DFT results

- Dion–Jacobson perovskite RbSr2Nb3O10: a calculation of effective masses (r2SCAN on HSE06's structure, without spin-orbit coupling) average effective mass of holes 3.67 m_e, conduction-band density of states effective mass 0.88 m_e, electron effective mass in the lightest direction 0.30 m_e, vertical energy gap from the conduction band edge to the next band up 0.45 eV, density of states effective mass of holes mdh 7.75 m_e, smallest principal effective mass of holes 2.45 m_e
- Ca2Mn4As3P in P4mm, no. 99: r2SCAN+rVV10, averaged at 300 K average effective mass of holes 0.89 m_e
- CsAu3S2 in P-3m1, no. 164: r2SCAN+rVV10, averaged at 300 K average effective mass of holes 0.58 m_e
- Ag2Cd5In4Se12 in P21: r2SCAN+rVV10, averaged at 300 K average effective mass of holes 1.31 m_e
- TiGeO3 in R-3, no. 148: r2SCAN+rVV10, averaged at 300 K average effective mass of holes 0.62 m_e
- BaHfN2 in P4/nmm, no. 129: r2SCAN+rVV10, averaged at 300 K average effective mass of holes 0.84 m_e
- Na2Sn2S3 in C2/m, no. 12: a calculation of effective masses (r2SCAN on HSE06+D3's structure, without spin-orbit coupling) average effective mass of holes 0.99 m_e, conduction-band density of states effective mass 3.83 m_e, electron effective mass in the lightest direction 0.63 m_e, effective electron mass mn* in the direction of largest mass 2.39 m_e, vertical energy gap from the conduction band edge to the next band up 1.29 eV, density of states effective mass of holes mdh 1.87 m_e
- HfGeTe4 in Pmn21, no. 31: a calculation of effective masses (r2SCAN on HSE06+D3's structure, without spin-orbit coupling) average effective mass of holes 0.52 m_e, conduction-band density of states effective mass 0.84 m_e, electron effective mass in the lightest direction 0.43 m_e, effective electron mass mn* in the direction of largest mass 0.65 m_e, vertical energy gap from the conduction band edge to the next band up 0.03 eV, density of states effective mass of holes mdh 0.61 m_e
- Li5AlS4 in P21/m, no. 11: a calculation of effective masses (r2SCAN on HSE06's structure, without spin-orbit coupling) average effective mass of holes 1.01 m_e, conduction-band density of states effective mass 0.60 m_e, electron effective mass in the lightest direction 0.35 m_e, effective electron mass mn* in the direction of largest mass 1.69 m_e, vertical energy gap from the conduction band edge to the next band up 1.12 eV, density of states effective mass of holes mdh 2.01 m_e
- BiSbIBr in C2/m, no. 12: r2SCAN+rVV10, averaged at 300 K average effective mass of holes 0.69 m_e
- LiSbS2 in C2/c, no. 15: r2SCAN+rVV10, averaged at 300 K average effective mass of holes 0.21 m_e
- Sr2FeRuO4 in I4/mmm: r2SCAN, averaged at 300 K average effective mass of holes 0.554 m_e